DFT results

Tellurium replacing antimony in monoclinic KSb (P21/c) (4e site (0.32, 0.6, 0.29)) was studied in r2SCAN+rVV10 with HSE06 band edges, where its transition level above valence band (+1/0) equals 0.55 eV, its transition level below conduction band (+1/0) equals 0.68 eV, its transition level above valence band (0/-1) equals 0.92 eV and its transition level below conduction band (0/-1) equals 0.31 eV.
The argon interstitial in wurtzite gallium(III) nitride (P63mc) was studied in r2SCAN with HSE06 band edges, where its transition level above valence band (+2/+1) equals 0.36 eV and its transition level below conduction band (+2/+1) equals 2.84 eV.
Within r2SCAN with HSE06 band edges, manganese replacing strontium in trigonal Sr3P6O6N8 (P-3) (2d site at (1/3, 2/3, 0.12)) (remark: further charges may be stable) is found to have a transition level above valence band (0/-2) of 4.57 eV, a transition level below conduction band (0/-2) of 1.44 eV, a transition level above valence band (-2/-3) of 5.03 eV and a transition level below conduction band (-2/-3) of 0.98 eV.
Within HSE06, a vacant silicon site in monoclinic CdAg2SiTeSe3 (Cm) (remark: further charges may be stable) is found to have a transition level above valence band (+2/0) of 0.49 eV, a transition level below conduction band (+2/0) of 0.72 eV, a transition level above valence band (0/-2) of 1.08 eV and a transition level below conduction band (0/-2) of 0.13 eV.
Within HSE06, an oxygen interstitial in m-hafnium dioxide is found to have a transition level above valence band (+2/+1) of 0.89 eV, a transition level below conduction band (+2/+1) of 4.79 eV, a transition level above valence band (+1/0) of 0.91 eV, a transition level below conduction band (+1/0) of 4.78 eV, a transition level above valence band (0/-2) of 2.48 eV and a transition level below conduction band (0/-2) of 3.20 eV.
A zirconium interstitial in tetragonal ordered Hf0.25Zr0.75O2 (I-42m) was studied in DD-RSH-CAM (remark: further charges may be stable), where its transition level above valence band (+4/+2) equals 4.30 eV, its transition level below conduction band (+4/+2) equals 2.52 eV, its transition level above valence band (+2/+1) equals 4.88 eV, its transition level below conduction band (+2/+1) equals 1.94 eV, its transition level above valence band (+1/0) equals 5.04 eV and its transition level below conduction band (+1/0) equals 1.78 eV.
Within DD-RSH-CAM, fluorine replacing selenium in beta-germanium(IV) selenide (4e site (0.23, 0.12, 0.9)) (remark: further charges may be stable) is found to have a transition level above valence band (+1/-1) of 1.76 eV and a transition level below conduction band (+1/-1) of 1.48 eV.
Lithium replacing magnesium in beta-magnesium sulphate was studied in HSE06 (remark: further charges may be stable), where its transition level above valence band (0/-1) equals 0.67 eV and its transition level below conduction band (0/-1) equals 7.17 eV.